Computed values

Ir4Ni2Pd2Ge3Si5 (Pm) by PET-OMat-S (machine-learned potential) → formation energy -0.5 eV/atom
ZnMgSr4N4 (Cmmm, No. 65) by GGA-PBEsol (remark: doubtful: it relaxed to a cell whose proportions differ from the given one's by over 8%) → formation energy -0.6 eV/atom
Ti3HfN4Cl4 (Cmm2, No. 35) by PET-OMAD-S+D3(BJ) (machine-learned potential) → formation energy -1.8 eV/atom
SrFCl (P63/mmc, No. 194) by PBE+D3 (remark: doubtful: it includes the strain energy of another functional's geometry) → formation energy -3.3 eV/atom
CuNiCo2 (Pmm2, No. 25) by GGA-PBEsol → formation energy 0.1 eV/atom
Na2TaAsO6 (R-3) by MACE-MPA-0 (machine-learned potential) → formation energy -2.1 eV/atom
Hf2SeS3 (P-3m1, No. 164) by r2SCAN+rVV10 → formation energy -1.8 eV/atom
W3Nb2S5Se5 (Cm, No. 8), 2D sheet, 1-layer-thick film by PET-MAD-S 1.6 (machine-learned potential) (remark: doubtful: it includes the strain energy of another functional's geometry) → formation energy -0.9 eV/atom